Computed values

YAP (yttrium monoaluminate), self-trapped hole (STH)
functional: DFT (r2SCAN)
polaron binding energy: 0.49 eV
trap level above the valence band edge: 1.50 eV
lattice distortion energy: 1.01 eV
activation energy for hopping: 0.04 eV

V4MoFe (P4/mmm), (100) surface, ending in half a plane of V2Mo over V2Fe
functional: DFT (r2SCAN)
sphere-integrated magnetic moment of the topmost vanadium atoms: 2.09 μB
sphere-integrated magnetic moment of the topmost iron atoms: 2.59 μB

YCrB4 (Pbam), (211) surface, ending in YCrB4 over YCrB4
functional: DFT (r2SCAN)
WF: 4.1 eV

Cs3MnO3 (P-1), (0 1 0) face, outermost layer Cs, subsurface Cs and 2 O
functional: r²SCAN+U
remark: The ionisation energy lies outside the usual range, so it may be wrong
Δz of surface Cs (positive away from the slab center): -0.16 Å